Simulation summary

We ran PET-OMAD-S (machine-learned potential) on L12 TaRh3 (Pm-3m) (+2.4% uniaxial strain along [001], other dimensions held) and found that its softest optical mode frequency at q = 0 (negative if unstable) is 116.7 cm-1.
We ran EV93 on tetragonal CdHgC4N4Se4 (I-4) and found that its orientationally averaged electronic relative permittivity ε_r,∞ is 3.527, its orientationally averaged refractive index in the long-wavelength limit is 1.878 and its refractive index difference n_e − n_o is -0.142.
We ran HSE06 on tetragonal YPt2Ge2 (I4/mmm) and found that its calculated energy gap is 0.00 eV.
We ran HSE06 on monoclinic Zn2HgSe2Te (Cm) and found that its calculated energy gap is 0.32 eV.
When trigonal SrMgAu2Si2 (P-3m1) (cell parameters taken from SrMgCu2Si2) is calculated with r2SCAN+rVV10, the D(E) averaged from about 0.2 eV below to about 0.2 eV above E_F is 0.333 states/eV per atom.
We ran r²SCAN on trigonal Al6N3PAs2 (P31m) and found that its softest optical mode frequency at q = 0 (negative if unstable) is 131.8 cm-1.
We ran r2SCAN+rVV10 on monoclinic SnBr2 (C2/m) (at a pressure of 4 GPa) and found that its cell length a is 12.32 Å, its b lattice parameter is 4.200 Å, its cell parameter along the c axis is 9.580 Å, its ρ is 5.600 g/cm^3, its ⟨d_NN⟩ is 2.848 Å and its min. Sn–1NN distance is 2.791 Å. In the lab, SnBr2 (Pnma) at ambient pressure shows a density of 4.92 g/cm³.
We ran PBEsol on monoclinic Li2InGaSe2Te2 (C2) (remark: without LO-TO splitting) and found that its top zone-centre optical mode is 347 cm-1.